Crystal & Space group & Case & Method & Result \\
\hline
tetragonal cesium silver antimony bromide & P4/mmm, #123 & under 6 GPa pressure & DFT-PBE & lattice constant a 5.360 Å; lattice constant c 10.78 Å; density 5.229 g/cm³; mean distance to the nearest neighbour 2.870 Å; mean distance from the Br site to its 2 nearest neighbours 2.685 Å \\
NaMgCoF6 & C2 & - & PBE+U & magnetic moment 0.15 μB per atom \\
tetragonal HfSnO4 & P-4m2, #115 & - & PBE0 & calculated smallest direct gap 4.389 eV \\
monoclinic ordered PtGe0.25Si0.75 & Pm, #6 & -3.6% equibiaxial strain in (100) & DFT (r2SCAN) & volume 15.0 Å³ per atom \\